First-principles data

Within r2SCAN+U, Tl3FeF6 (space group P21/c) is found to have a ΔEf of -2.25 eV per atom. Within PBEsol, on the structure from r2SCAN+D4, of the electrons alone, butter of arsenic (space group P2_12_12_1) is found to have a PBEsol refractive index of 1.782 and a Δn (PBEsol) of 0.090. Within r2SCAN+U, MnFeCr2O8 (space group Pmma) (remark: the magnetic order is undecided) is found to have a maximum local magnetic moment of 4.08 Bohr magnetons, a saturation magnetic polarisation Js of 0.00 T and an E(lowest non-FM order) − E(FM) of -1 meV per magnetic atom. Within r2SCAN+rVV10, Gd3Mg2Au5 (space group R-3m) is found to have a ΔEf of -0.76 eV per atom. Within a fit to the RPA's screening (on r2SCAN's bands), TlInBr2 (space group R-3m) is found to have a screening parameter μ of 1.10 Å⁻¹. Within r2SCAN, USc2P (space group P2_1/c) is found to have a calculated band-gap energy of 0.00 eV. Within PBE, tristrontium dibismuthide (space group R-3c) is found to have a theoretical density of 4.83 g/cm3, an E_compound − E_competing phases of 63 meV atom⁻¹ and an atomization energy per atom of 2.82 eV per atom. dipotassium hexafluorozirconate (space group Fm-3m) was studied in HSE06, where its calculated band-gap energy equals 9.11 eV. Within r2SCAN, rubidium perrhenate (space group I4_1/amd) is found to have a total magnetic moment per atom of 0.00 μB per atom. CaLa2ZrO6 (space group P2_1/c) was studied in r2SCAN, where its theoretical density equals 5.75 g/cm3, its E_compound − E_competing phases equals -1 meV atom⁻¹ and its atomization energy per atom equals 6.92 eV per atom. Within HSE06, scandium thiophosphate (space group P-1) is found to have a calculated minimum direct band gap of 2.89 eV. Within r2SCAN, BiCdS2Br (space group C2/m) is found to have a theoretical density of 6.08 g/cm3, an E_compound − E_competing phases of -7 meV atom⁻¹ and an atomization energy per atom of 2.83 eV per atom.